Simulation summary

formula	system	theory	remark	stable charge across the gap of Si [e]
a regular Si-Si bond near the interface of SiO2 on Si(001) (model 3)	1.5 Å into the Si from interface 1, at a site bonded to 1 O + 3 Si	HSE	one site in one model; shallow levels aren't counted	0.00